compound & space group & theory & result \\
\hline
Ti3Ga2N2 (titanium gallium nitride) & R-3m, #166 & DFT-r2SCAN & calculated band gap E_g 0.00 eV \\
K2Ba4SbAsO2 & Cmcm, #63 & r2SCAN+rVV10 & magnetic moment per atom 0.00 μB per atom \\